First-principles data

DFT-PBEsol run on InAlO3 in R32, #155, +1% biaxial strain in the (0001) plane finished: energy relative to the unstrained structure = 2.714 meV per atom, average in-plane normal stress (+ tensile, − compressive) = 4.205 GPa
r²SCAN+rVV10 run on Pb4S2SeTe in Pm, #6, +2.25% biaxial strain in the (100) plane finished: atomic volume = 29.9 Å3/atom
DFT (LDA) run on InAlNSb in P3m1, #156, +2% uniaxial strain along [0001] finished: atomic volume = 21.0 Å3/atom
DFT (LDA) run on Cu in Fm-3m finished: near-Fermi-level density of states (DOS, window half-width ≈ 0.2 eV) = 0.292 states/eV per atom, average electron speed at the Fermi level = 10.97 10⁵ m/s, Hill shear modulus = 70.46 GPa, VRH Young's modulus = 189.2 GPa, elastic stiffness constant C11 = 248.0 GPa, elastic stiffness constant C12 = 176.3 GPa [lab value: shear modulus = 44 GPa (fcc), Young's modulus = 120 GPa (293 K, soft), C11 = 176.2 GPa (0 K, adiabatic), C12 = 123 GPa (fcc, single crystal, 298 K)]
PET-OMat-S (machine-learned potential) run on GeSn5N8 in F-43m, #216, -1.5% uniaxial strain along [001] finished: atomic volume = 13.0 Å3/atom
SevenNet-0 (machine-learned potential) run on Sn3Si2GeSe12 in P1, #1 finished: lowest zone-centre optic mode frequency (negative when imaginary) = 19.37 cm-1
DFT-PBEsol run on Au10CdSn in C2 finished: ΔEf = -0.08 eV per atom
hybrid DFT (HSE06) run on WSeTe, sheet, +3% biaxial strain in its plane finished: calculated band-gap energy = 1.38 eV
HSE06@PBE run on Hf2ZrSnO8 in P1, #1, +1.6% uniaxial strain along [001] finished: calculated band-gap energy = 5.33 eV
DFT (r2SCAN) run on CdO in P6_3mc, #186 finished: compression modulus = 108 GPa [lab value: CdO (monteponite, Fm-3m): bulk modulus = 148 GPa (isothermal)]
optB86b-vdW run on NbV2MoO6 in R3, #146 (remark: doubtful) finished: near-Fermi-level density of states (DOS, window half-width ≈ 0.2 eV) = 0.574 states/eV per atom, spin polarization around the Fermi energy = -18.55 %, highest spin moment of any atom = 1.295 μB
PBE+D3(BJ) run on Ga2SeS in P-6m2 finished: a = 3.680 Å, cell length c = 15.67 Å, ρ_calc = 4.526 g/cm^3, average nearest-neighbor distance = 2.406 Å, distance from selenium to the closest atom in its first coordination shell = 2.450 Å, distance from selenium to the furthest atom in its first coordination sphere = 2.450 Å
SevenNet-0 (machine-learned potential) run on ZnGeAs2 in R3m, #160 finished: ΔEf = -0.13 eV per atom [lab value: ZnGeAs2 (I-42d): formation enthalpy = -73.2 kJ/mol]
GFN1-xTB (tight binding) run on Al2PAs in R3m, #160 finished: compression modulus = 69 GPa
DFT-PBEsol run on ZrHfO4 in P21/m finished: CBM effective mass = 1.91 mₑ
DFT-PBEsol run on Hf2NbO6 in P-3m1, +1.5% uniaxial strain along [1-100] finished: a = 3.560 Å, cell length c = 8.649 Å, ρ_calc = 9.646 g/cm^3, average nearest-neighbor distance = 2.155 Å, distance from niobium to the closest atom in its first coordination shell = 2.147 Å, distance from niobium to the furthest atom in its first coordination sphere = 2.168 Å